Computed values

Within r2SCAN, the (001) surface of HfMo2Si6 (space group C222) (13.0 Å film) is found to have a mean distance to the closest neighbouring atom of 2.524 Å, a film thickness (nucleus to nucleus) of 11.02 Å and a minimum interatomic distance of 2.458 Å.

A sheet of SnSSe (space group P3m1) (2 layers) was studied in PBE+D3(BJ), where its mean distance to the closest neighbouring atom equals 2.638 Å, its thickness between the outermost atoms equals 8.898 Å and its average layer spacing d_avg equals 5.771 Å.